DFT results

We ran PBEsol on Ga2CoMgSr [P4/mmm] (magnetic moments reversed on every other (001) plane) and found that its largest spin moment on one atom is 0.008 μB and its energy relative to the ferromagnetic start is 2.47 meV per Co atom. We ran r2SCAN on MoIrCuAl5 [P3m1] and found that its energy of formation is -0.39 eV/atom.